Within r²SCAN, Ag2RuF6 in P42/mnm (remark: the magnetic order is undecided) is found to have a net magnetic moment of 0.22 μB/atom. Within r²SCAN, ScGa2N3 in Imm2 is found to have a net magnetic moment of 0.00 μB/atom. YAu4P2F in #6 was studied in r2SCAN+rVV10, where its net magnetic moment equals 0.00 μB/atom. Within r2SCAN+U, SrErCuFeO5 in #99 (remark: 4f moments left out) is found to have a net magnetic moment of 0.00 μB/atom. Nb2PdSn2 in #57 was studied in GGA-PBEsol, where its net magnetic moment equals 0.00 μB/atom. LaTiAs2 in #164 was studied in r2SCAN+rVV10, where its net magnetic moment equals 0.00 μB/atom. Within r2SCAN+U, Y3TiO6 in #206 (remark: the magnetic order is undecided) is found to have a net magnetic moment of 0.10 μB/atom. Within r²SCAN, CsCl-type FeRh is found to have a net magnetic moment of 2.21 μB/atom. In experiments on it, the saturation moment per atom is 1.85 μB (CsCl-type, polycrystal, 52.0 at.% Rh; high-temperature ferromagnetic phase, extrapolated to 0 K, magnetization).